[DFT (r2SCAN)] ordered HfS₀.₅Se₀.₅Te (Pmm2), at p = 0.5 GPa: longest distance from Se to its first shell of neighbours = 2.793 Å, change in volume = -1.270 %